α-cristobalite SiO2(101) with a single-silanol density of 4.9 nm⁻², band of the O-H stretch of weakly hydrogen-bonded OH bonded to Si (one mode per cell) at the reacting site before the step O-SiMe3* + ZnEt2 → O-ZnEt* + SiMe3Et (earlier: SiMe3(NMe2) binds at O-H and loses NMe2 as HNMe2), computational cell 1.6 nm² in area / rev-vdW-DF2 (remark: not checked against measurements) / infrared intensity (per cell, field normal to the surface) 1.2 km/mol
α-Si3N4 [P31c], Re on Si's site, on the 6c site with 4 N neighbours at a mean 1.74 Å / DFT-HSE06 / distance from the Re atom to its nearest neighbour, N (charge -4) 1.80 Å / displacement of the Re atom from the lattice site (charge -4) 1.01 Å / displacement of the Re atom from the lattice site (charge -5) 0.92 Å
amorphous In-Ga-Zn oxide (In:Ga:Zn = 2:1:1), Ga atom (bonded to 4 O; 2.97 Å from the defect) at interstitial H (charge -1; as a hydroxyl; nearest metals Ga at 2.4 Å, In at 2.5 Å, Ga at 2.7 Å, Zn at 2.7 Å and In at 2.7 Å) / DFT-r2SCAN (remark: such values missed their lab check; a learned potential made the glass; metals trap two of the electrons, and in HSE06 such forms are almost never as stable as charge +1; includes a lasting rearrangement of the glass) / quadrupole coupling C_Q of ⁷¹Ga -17.5 MHz / field-gradient asymmetry η 0.40
free-standing (111) slab of monoclinic (P21/c) ZrO2 with 6 cation layers, clean surfaces, 1 substitutional Si for Zr in a 49 Å² lateral cell, dopants at the film centre / one-shot HSE06 on r2SCAN+rVV10 orbitals and geometries (remark: not checked against measurements; the k-mesh can miss a band edge) / ionisation energy (face with the higher vacuum level) 7.83 eV / ionisation energy (face with the lower vacuum level) 7.42 eV / electron affinity (face with the higher vacuum level) 2.79 eV / electron affinity (face with the lower vacuum level) 2.37 eV / computed band gap (counting any surface states) 5.05 eV
five-coordinate site of GaF3(01-12), ligand transfer F* + BCl3 → Cl* + BFCl2, which hands Cl to a top Ga atom (originally bonded to 5 F; already with 2 Cl in place of as many F), periodic surface cell, 2.01 nm² in area / HSE06-D3(BJ)//r2SCAN+rVV10 (remark: not checked against measurements; other bonds change too) / reaction energy (from the separated reactants to the separated products) -0.08 eV / reaction energy (from the separated reactants to the adsorbed products, before desorption) -0.76 eV / desorption energy of the gaseous product 0.68 eV
SiH(GeH3)(OH)-GeH3 + NH4⁺/F⁻ (aqueous Si–Ge cleavage, SiGe cluster model), microsolvated by 3 additional H2O, c(preassociated etchant) = 1 mol/L, associative path / ωB97M-V/C-PCM//B3LYP-D4 (remark: this method missed its lab check; no saddle was found, so a constrained structure stands in for it) / Gibbs energy of the first transition state relative to the separated reactants (Si-F forms, 25 °C) 32.0 kJ/mol
tetragonal Ir1 O2 [P4_2/mnm], Co diffusing by the vacancy mechanism, substitutional on the Ir site, paired with an Ir vacancy, chemical potentials limited by the elemental phases or spontaneous vacancy formation, competing compounds neglected / PBEsol on r2SCAN geometries (remark: the same calculation in r2SCAN missed its lab check; a lower path may be missing; diffusion in real samples may be far faster) / activation energy of diffusion with equilibrium vacancies (Ir-rich) 7.17 eV / activation energy of diffusion with equilibrium vacancies (O-rich) 4.51 eV
zircon-type HfSiO4, Zn incorporated on the Hf sublattice, spin-polarized, total moment 1 μB at charge state -1 and 0 μB at charge state -2 / HISS (remark: one charge is never the lowest (negative U); this method missed its lab check) / transition level above valence band (-1/-2) 1.60 eV / transition level below conduction band (-1/-2) 6.60 eV
clean (110) facet of RuAl, ordered monolayer of the phosphonic acid C12H24F3O3P (R-PO(OH)2 → RPO3H* + ½ H2, R = 12,12,12-trifluorododecyl) / optB88-vdW on rev-vdW-DF2 geometries (remark: not checked against measurements; r2SCAN+rVV10's magnetism here may be an artefact; a small difference, which magnifies errors) / reaction energy per added molecule (on going from 3.19 to 3.99 per nm², negative if favourable) -2.8 eV
amorphous multicomponent oxide with In, Ga and Zn cations in a mole ratio of 3:2:1, Zn atom (bonded to 4 O; 2.52 Å from the defect) at interstitial H (charge +1; as a hydroxyl; nearest metals Zn at 2.4 Å, Ga at 2.5 Å, Zn at 2.5 Å, In at 2.9 Å and In at 3.1 Å) / DFT-r2SCAN (remark: not checked against measurements; a learned potential made the glass; without the cell's charged background, about 0.2 eV higher per unit of positive charge; with the core hole its sign may differ) / initial-state Zn 1s binding-energy shift (relative to its element's mean in the defect-free film) -0.17 eV / initial-state Zn 1s binding-energy shift (relative to the same atom without the defect) 0.02 eV
reaction HfF4(g) + 4 SiH4(g) → HfSi2(s) + 2 SiF2(g) + 8 H2(g), per HfF4 consumed / rev-vdW-DF2 (remark: this method missed its lab check, putting depositions too far uphill) / electronic reaction energy 2.07 eV / reaction free energy with each gas at 1 bar (200 °C) -0.92 eV / reaction free energy with each gas at 1 bar (300 °C) -1.48 eV / reaction free energy with each gas at 1 bar (400 °C) -2.05 eV
Si2N2O [Cmc21], cleavage on the (110) plane, sinoite structure, axes c < b < a, cut between atomic planes 1.47 Å apart, with N outermost on both sides / DFT-r2SCAN (remark: on a k-mesh that may miss the band edges) / computed band gap (at a rigid opening of 0.15 Å) 5.59 eV / computed band gap (at a rigid opening of 0.3 Å) 5.47 eV / computed band gap (at a rigid opening of 0.45 Å) 5.21 eV / computed band gap (at a rigid opening of 0.6 Å) 4.72 eV / computed band gap (at a rigid opening of 0.8 Å) 3.79 eV / computed band gap (at a rigid opening of 1.05 Å) 2.91 eV
hexagonal GaN, pair made of S incorporated on the N sublattice and Cd incorporated on the Ga sublattice, charge +1, spin 1/2, about C1 symmetry, nucleus: Ga with 4 N at 1.93 to 1.95 Å, 1.95 Å from the atom with the most spin, the lower in isotropic coupling's size of 2 such / PBEsol on HSE06 geometries / quadrupole coupling eQVzz/h of ⁶⁹Ga 8.35 MHz / net spin on the atom (in its Voronoi cell) 0.000 electrons
amorphous multicomponent oxide with In, Ga and Zn cations in a mole ratio of 3:1:1, O atom (bonded to 2 In and 1 Ga at 1.89 to 2.20 Å), sample 6, generated by quenching, no defect introduced / r2SCAN with semicore states (remark: such values missed their lab check; a learned potential made the glass) / quadrupole coupling C_Q of ¹⁷O 6.38 MHz
clean 2×1-reconstructed Si(001) surface, band of the umbrella of CH3 bonded to Si (one mode per cell) at the reacting site after the step SiH3CH3(g) → SiH2CH3* + H* (at neighbouring atoms of two dimers in one row (bare Ge and bare Ge)), computational cell 2.4 nm² in area / rev-vdW-DF2 (remark: not checked against measurements; the product may have lower forms) / infrared intensity (per cell, field normal to the surface) 2.1 km/mol
aqueous [Zr(C7H5O2)(OH)3(H2O)2], distorted octahedral, singlet, ligand bound by 1 carboxyl O; ligand, in any protonation state: benzoate / B3LYP-D4/C-PCM with no outer waters / highest harmonic wavenumber 3852 cm-1